Simulation summary

| Compound | Space group | System | Method | Result |
|---|---|---|---|---|
| CaVO2 (calcium vanadium oxide) | No. 166 | - | r2SCAN+U, by a search for non-collinear orders | net moment with spins free to turn 0.00 μB per formula unit |
| SrZnO2 | Pnma | - | HSE06 | birefringence at 193 nm on HSE06's bands 0.160; refractive index at 193 nm on HSE06's bands 2.17 |
| KGe | I41/acd | - | Boltzmann equation in r2SCAN | share of the lattice thermal conductivity that is tunnelling between modes at 300 K by the Boltzmann equation in r2SCAN 35.53 %; ratio of the best direction's lattice thermal conductivity to the worst's at 300 K by the Boltzmann equation in r2SCAN 1.09; lattice thermal conductivity in its worst direction at 300 K by the Boltzmann equation in r2SCAN 0.42 W/(m K); mean width of the phonons, as a share of their frequency, at 300 K by the Boltzmann equation in r2SCAN 4.90 %; mean lattice thermal conductivity at 300 K by the Boltzmann equation in r2SCAN 0.44 W/(m K) |
| Li4NiFe3(PO4)4 | No. 6 | - | HSE06, on the structure from r2SCAN+U | electronic permittivity 2.93 |
| Lu4Hf3O12 (lutetium hafnium oxide) | No. 2 | temperature: 300 | Boltzmann equation in PET-MAD, on a structure that the potential relaxed and DFT didn't | mean lattice thermal conductivity at 300 K by the Boltzmann equation in a learned potential 3.60 W/(m K); lattice thermal conductivity in its best direction at 300 K by the Boltzmann equation in a learned potential 4.19 W/(m K); lattice thermal conductivity in its worst direction at 300 K by the Boltzmann equation in a learned potential 3.16 W/(m K); ratio of the best direction's lattice thermal conductivity to the worst's at 300 K by the Boltzmann equation in a learned potential 1.33; mean lattice thermal conductivity with one isotope of each element at 300 K by the Boltzmann equation in a learned potential 3.60 W/(m K); mean width of the phonons, as a share of their frequency, at 300 K by the Boltzmann equation in a learned potential 2.50 % |
| benitoite-type BaSi4O9 | - | - | G0W0@r2SCAN | electrons' onset of fast impact ionisation by G0W0 14.57 eV; calculated band gap by G0W0, as the ionisation rates use it 7.65 eV; holes' onset of fast impact ionisation by G0W0 18.2 eV; lifetime of electrons 15 eV above the conduction bottom by G0W0 6.60 fs |
| BaMnTeO6 | No. 149 | - | Slack's formula on r2SCAN's elastic constants | lattice thermal conductivity at 300 K by Slack's formula 5.2 W/(m K) |
| Pb2TeSe | No. 166 | - | r2SCAN+rVV10 | shear modulus 29 GPa; Young's modulus 72 GPa |